formula & space group & case & measured & theory & remark & result \\
\hline
hexagonal RbCl (rubidium chloride) & P6$_{3}$/mmc, no. 194 & - & - & r2SCAN & - & magnetization M 0.00 μ_B/atom \\
monoclinic Sc$_{5}$O$_{7}$ (scandium oxide) & C2/m, no. 12 & - & - & r2SCAN & - & minimum over directions of the r2SCAN phonon-limited resistivity ρ at 300 K 27.27 μΩ cm \\
MgNi2O4 & P2/m & - & - & r2SCAN+U & - & atomic volume 10.0 Å³ per atom \\
LiNO3 & R-3c & element: N, hole: whole & - & HSE06, with a whole hole & - & first inflection point of the N K-edge (HSE06) 403.9 eV; HSE06 position of the first N K-edge XANES peak 404.3 eV; first-peak cross-section of the N K-edge XANES (HSE06) 6.318 Mb; position of the most intense feature in the nitrogen K-edge spectrum with the HSE06 hybrid functional 404.3 eV \\
hexagonal BaZnGa intermetallic & P6/mmm, no. 191 & - & - & r2SCAN & - & ΔE$_{f}$ -0.38 eV per atom \\
orthorhombic Cu$_{3}$Na$_{3}$SeS$_{2}$ & Cmcm, no. 63 & gap: HSE06, wavelength: 589, thickness: 500 & - & r2SCAN with spin-orbit coupling, by independent particles and with the shift to HSE06's gap & - & polarization anisotropy of the absorption onset with spin-orbit coupling 2.51 eV; optical absorption coefficient at 589 nm including spin-orbit coupling 5.69 per μm; maximum theoretical photovoltaic efficiency of a 500 nm thick absorber layer including spin-orbit coupling 31.7 %; ε$_{∞}$ (IPA+SOC) 5.99 \\
scheelite WCaO$_{4}$ & - & - & density = 6.115 g/cm³ (scheelite, X-ray) & r2SCAN0 & - & calculated minimum direct band gap 6.95 eV; density 6.21 g/cm3 \\
cubic Pd$_{4}$Mg$_{4}$GeSb$_{3}$ & P$\bar{4}$3m, no. 215 & - & - & r2SCAN+rVV10 & - & atomic volume 20.0 Å³ per atom \\
rhombohedral NiMn$_{4}$O$_{5}$ (nickel manganese oxide) & R$\bar{3}$m, no. 166 & - & - & r2SCAN+U & - & calculated minimum direct band gap 2.37 eV \\
monoclinic V$_{2}$Li$_{7}$O$_{6}$F$_{3}$ & C2/m, no. 12 & - & - & r2SCAN+U & - & ΔE$_{f}$ -2.70 eV per atom \\
Ca2Ta2O7 & Fd-3m & - & - & Meep, on r2SCAN with the gap of HSE06 & - & flat-lens zone efficiency at λ = 532 nm 31 % \\
triclinic La$_{2}$Zr$_{3}$O$_{9}$ (lanthanum zirconium oxide) & P$\bar{1}$, no. 2 & - & - & r2SCAN & without LO-TO splitting & ω$_{max}$(Γ) 742 cm^-1 \\
rhombohedral Ni$_{6}$Mg$_{4}$Ge$_{2}$AsO$_{16}$ & R$\bar{3}$m, no. 166 & - & - & r2SCAN+U & - & atomic volume 10.0 Å³ per atom \\
monoclinic Ge$_{3}$SiS$_{8}$ & Cc, no. 9 & - & - & r2SCAN+rVV10 & - & lowest Γ-point optical vibrational wavenumber 33 cm^-1; highest phonon frequency at Γ with the non-analytical term correction 553 cm^-1; max. principal static dielectric constant ε$_{s}$ 6.9 \\
tetragonal BaPt$_{2}$As (barium platinum arsenide) & I4$_{1}$/amd, no. 141 & - & - & r2SCAN+rVV10 & - & atomic volume 27.4 Å³ per atom \\
monoclinic NaBiS$_{2}$ (sodium bismuth sulfide) & C2/c, no. 15 & (110) surface plane & - & r2SCAN & - & IP 4.70 eV \\